Sc3InAl2N6 (Amm2)
functional: r²SCAN
formation energy from the elements: -1.48 eV per atom